compound  space group  method  result
SrCr(AsO₄)₂  C2/m, No. 12  r2SCAN+U  m_e* 3.50 m0
K4As2O5  Cm  r²SCAN  mean Bader effective charge Q_B of K 0.85 e; mean Bader effective charge Q_B of As 1.61 e; mean Bader effective charge Q_B of O -1.32 e